When a single Ti adatom at a close-packed step on vicinal Cu(100) is calculated with r²SCAN+rVV10, the nearest-neighbor Cu distance at the step foot is 2.50 angstrom, the QTAIM charge at the foot of the step is 1.07 e and the size of the Hirshfeld local spin moment at the step foot is 1.67 μ_B.